Computed values

crystal  symmetry  case  expt.  theory  remark  result
In₄Al₃P₃As₄  Cm  indium-site lead (site 3 of 4), 1-in-12 replacement  -  LDA  doubtful  net spin moment of the cell 0.001 μB; largest spin moment on one atom 0.000 μB
In₂AlAs₃  Imm2  (010) slab, 12.6 Å thick film  -  HSE06@PBE  -  calculated smallest direct gap 1.500 eV
RhSb  -  slab cut parallel to the (001) plane, t ≈ 10 Å, outermost Sb atoms replaced with Bi  -  LDA  -  density of states within about 0.2 eV of the Fermi level 0.417 states/eV per atom
BaAuCu  P-6m2  gold-site silver, 1-in-8 replacement  -  HSE06  -  substitution energy 0.9 eV
Hf₂NbVN₄  Cm  (010) slab, 7.8 Å thick film  -  r2SCAN  -  work function 3.5 eV
TaNb₂MoGe₈  Pm  neutral germanium vacancy (site 8 of 8), 24-atom host supercell  -  SG4  -  density of states within about 0.4 eV of the Fermi level 0.546 states/eV per atom
CaMg₄La₅  P4/mmm  -  -  PET-OMat-S (machine-learned potential)  -  volume 33 Å³/atom
Ga4AlAs5  I-4  (100) surface, 9.0 Å film  -  PBEsol  -  mean distance to the nearest neighbour 2.506 Å; distance between the film's outermost nuclei 7.847 Å; shortest distance between two atoms 2.451 Å
CrB-type VB  Cmcm  (100) slab, 4.5 Å thick film  -  SCAN+rVV10  -  work function 4.3 eV
CuGaSnSe₄  I-4  neutral selenium vacancy, 35-atom host supercell  undoped CuGaSnSe4 (tetragonal): band gap = 1.42 eV  r2SCAN  -  calculated widest gap near the Fermi level 0.866 eV; calculated gap between filled and empty levels 0.866 eV
C54-TiSi₂  -  -  -  LDA  -  density of states within about 0.4 eV of the Fermi level 0.379 states/eV per atom
ordered Sr₂GaSi₀.₅Ge₀.₅N  Pm  -  -  PBEsol  -  bulk modulus 54 GPa
Pb₂CdSeTe₂  C2/m  (110) slab, 8.3 Å thick film  -  r2SCAN  -  electron affinity 3.4 eV
Fe₁₃Ir₃  P4/mmm  neutral iridium vacancy (site 2 of 3), 32-atom host supercell  -  r2SCAN  -  density of states within about 0.4 eV of the Fermi level 0.606 states/eV per atom; spin polarisation near the Fermi level -44.86 %; net spin moment of the cell 77.04 μB; largest spin moment on one atom 3.076 μB
Na₂PbMnBr₆  R3  neutral lead-on-bromine antisite defect (site 2 of 2), vs. pure elements, 30 atoms/cell  -  LDA  doubtful: it includes the strain energy of another functional's geometry  formation energy 4.3 eV
Cu3V2O8  -  (001) film, about 12 Å thick, with S for the outermost O  -  HSE06  doubtful  largest spin moment on one atom 0.960 μB
TaMoS₄  P1  neutral sulfur vacancy (site 4 of 4), vs. pure elements, 36 atoms/cell  -  rVV10  -  formation energy 2.9 eV
Ca₃PbCu₄As₄F₄  I4mm  -  -  HSE06  -  calculated band gap 0.0 eV
LaAuCuGa2  P4/nmm  (110) surface, 8.7 Å film  -  PBEsol  doubtful  density of states within about 0.2 eV of the Fermi level 0.525 states/eV per atom
SrMg₃La₂  P4/mmm  (110) slab, 5.6 Å thick film  -  MACE-MPA-0 (machine-learned potential)  -  surface energy 0.6 J/m2
Sc₃Ir₂Zn  P4/mmm  -  -  HSE06  -  density of states within about 0.4 eV of the Fermi level 0.279 states/eV per atom
Al₃PAs₂  C2/m  -  -  MGGAC  -  density of states within about 0.4 eV of the Fermi level 0.250 states/eV per atom
ordered ScTe₀.₅Se₀.₅  R-3m  neutral selenium self-interstitial, 28-atom host supercell  -  PBEsol  -  density of states within about 0.4 eV of the Fermi level 0.557 states/eV per atom
Sc2AgGa  P4/mmm  neutral Ga vacancy, 32-atom cell  -  r2SCAN  -  density of states within about 0.4 eV of the Fermi level 0.736 states/eV per atom
VNi  P4/mmm  (110) slab, 10.6 Å thick film  -  HSE06  -  calculated band gap 0.0 eV
RbScTe2  P63/mmc  -  -  r2SCAN+D3(BJ)  -  calculated smallest direct gap 1.685 eV
HfTaS₂Se₂  P2/m  -  -  LDA  doubtful: it includes the strain energy of another functional's geometry  formation energy -1.3 eV/atom
CrPdP  -  slab cut parallel to the (10-10) plane, film thickness ~11 Å  -  PBEsol  -  work function 4.4 eV
Zr₃C  -  slab cut parallel to the (11-20) plane, film thickness ~8 Å  -  HSE06  -  work function 3.1 eV
ordered Cs₀.₅K₀.₅NaTe  P-3m1  (10-10) slab, 13.9 Å thick film  -  HSE06  -  calculated smallest direct gap 1.978 eV
PbO₂  C2/m  -  PbO2 (β, P42/mnm): density = 9.375 g/cm³ (single crystal)  r2SCAN  -  lattice constant a 15.58 Å; lattice constant b 3.396 Å; lattice constant c 5.018 Å; density 9.011 g/cm³; mean distance to the nearest neighbour 2.164 Å; β of the conventional cell 95.16 °
YAgSi  Pnma  (100) slab, 14.1 Å thick film  -  r2SCAN  -  surface energy 1.5 J/m2